Calculated properties

Compound  Case  Method  Remark  Ba-137 NQCC [MHz]  η$_{Q}$
monoclinic hafnia  substitutional barium on the hafnium site adjacent to substitutional niobium on the hafnium site, charge -2, spin 1/2, about C1 symmetry, nucleus: Ba with 7 O at 2.37 to 2.59 Å, part of the defect, 3.34 Å from the atom with the most spin  HSE06  the sign means little, as η is near 1  -85.9  0.93